DFT results

We ran HSE06 on the cubic MgIr$_2$In(110) surface in Fm$\bar{3}$m (film thickness 11.1 Å) and found that its work function is 4.55 eV.